Calculated properties

crystal, symmetry, case, functional, result
MnN (manganese mononitride), "I4̄m2, No. 119", -, LAK, magnetic moment 0.00 μB/atom
BiSb₅Se₃Te₆, -, "2D sheet, uniaxially strained by +0.75% along a shortest lattice vector", PBEsol, calculated band gap 0.56 eV
InSbNP, "P3m1, No. 156", "(0001) biaxial strain, ε = +1%", PBE+D3(BJ), volume 22.9 Å³/atom
LuScGaAlO₆, "Cm, No. 8", -, PBE, density 5.997 g/cm³; mean distance to the nearest neighbour 1.931 Å; lattice constant a 11.92 Å; lattice constant b 3.232 Å; lattice constant c 5.958 Å; β of the conventional cell 95.27 °
SrTiZn₆Ge₃, "P6̄, No. 174", -, PBEsol, volume 17.2 Å³/atom
GaAl₃N₄, "P3m1, No. 156", "(0001) biaxial strain, ε = +3%", PBEsol, lattice constant a 3.224 Å; lattice constant c 9.904 Å; density 3.851 g/cm³; mean distance to the nearest neighbour 1.917 Å; shortest distance from N to its first shell of neighbours 1.905 Å; longest distance from N to its first shell of neighbours 1.976 Å
TaVO5, P21/m, +3.38% shear strain between [010] and [001], PBE, mean distance to the nearest neighbour 1.794 Å; shortest distance from O to its first shell of neighbours 1.604 Å; longest distance from O to its first shell of neighbours 2.016 Å
Ti₂MoN₃, "P3̄m1, No. 164", pressurized to 5 GPa, PBEsol, volume 9.3 Å³/atom
Hf₃Si₃N₈, "C2, No. 5", pressurized to 20 GPa, MACE-MPA-0+D3(BJ) (machine-learned potential), volume 10.5 Å³/atom
Hf₃ZrS₆Se₂, "Pm, No. 6", "(001) biaxial strain, ε = +4.5%", LDA, electron effective mass 0.55 m_e
Ti₂N (dititanium nitride), "P4₂/mnm, No. 136", at the lattice parameters of Zr₂N, r2SCAN+rVV10, density of states within about 0.2 eV of the Fermi level 0.608 states/eV per atom
IrPtCu₉Al, "Imm2, No. 44", -, LDA, formation energy -0.07 eV/atom